DFT results

Q: What does DFT-PBE give for a (11$\bar{2}$0) slab of ordered CdSe$_{0.5}$Te$_{0.5}$ (P3m1, #156) (9.1 Å film)?
A: The E$_{surf}$ is 0.2 J/m^2.

Q: What does DFT (LDA) give for a sheet of AgP2BiSe6 (R-3) (3 layers) (remark: doubtful)?
A: The electron affinity (EA) is 4.7 eV.

Task: estimate the PET-OMat-S (machine-learned potential) result for the neutral point defect $\mathrm{V_{Al}}$ (site 2 of 6) in ordered Ta$_{0.5}$Nb$_{0.5}$MoAl$_6$ (Pmmm, #47) (32-atom cell, from the pure elements).
Answer: defect formation energy 1.5 eV

Task: estimate the DFT-PBEsol result for NiAl3 (Pnma).
Answer: density of states N(E) averaged over approximately E$_F$ ± 0.4 eV 0.282 states/eV per atom

Task: estimate the r2SCAN+rVV10 result for the (110) surface of beta-Y2Si2O7 (C2/m) (5.4 Å film).
Answer: theoretical E$_g$ (direct) 4.283 eV

As measured, undoped In0.5Ga0.5P (CuPt-ordered, R3m) has a band gap of 1.85 eV (298 K, ordered alloy, smallest gap observed).
Task: estimate the LAK result for the neutral point defect $\mathrm{V_{In}}$ in CuPt-ordered In$_{0.5}$Ga$_{0.5}$P (R3m, #160) (28-atom cell) (remark: doubtful: the moment doesn't fit the electron count, so bands are partly filled on this k-mesh).
Answer: theoretical maximum bandgap in the neighbourhood of the Fermi energy 1.258 eV and theoretical gap between the highest occupied and lowest unoccupied levels 0.000 eV

Q: What does DFT-PBEsol give for a (010) slab of Co$_2$Pd$_3$CrO$_6$ (C2/m, #12) (12.8 Å film)?
A: The E$_{surf}$ is 1.5 J/m^2.

Q: What does DFT (LDA) give for the (100) surface of MnCoGe2 (C2/m) (5.5 Å film)?
A: The work function Φ is 4.2 eV.

Q: What does DFT-r2SCAN give for the (100) surface of SnSb (I-4m2) (5.9 Å film)?
A: The work function Φ is 3.9 eV.

Q: What does DFT-PBE give for the (100) surface of Cd2ZnS3 (C2) (18.0 Å film) (remark: doubtful: it includes the strain energy of another functional's geometry)?
A: The E$_{surf}$ is 0.4 J/m^2.

Task: estimate the DFT-PBEsol result for a (11$\bar{2}$0) slab of AlBaSiH (P3m1, #156) (8.6 Å film).
Answer: slab thickness between the outermost nuclei 8.913 Å and min. internuclear distance 1.670 Å

Task: estimate the DFT-PBE result for a neutral W vacancy in Rb2WCl6 (Fm-3m) (36-atom cell) (remark: doubtful).
Answer: density of states N(E) averaged over approximately E$_F$ ± 0.4 eV 0.495 states/eV per atom